Computed values

compound  symmetry  theory  theoretical band-gap energy [eV]  observed
ordered Ga0.5In0.5P  P3m1  PBE0@PBE  2.07  Ga0.5In0.5P (alloy, F-43m): band gap 1.9 eV (298 K, direct, random alloy (disordered Ga/In))